{"formula": "Sc5CSe2", "sg": "Pbam", "xc": "DFT-r2SCAN", "average Bader charge of Sc [e]": 1.19, "average Bader charge of C [e]": -2.47, "average Bader charge of Se [e]": -1.75}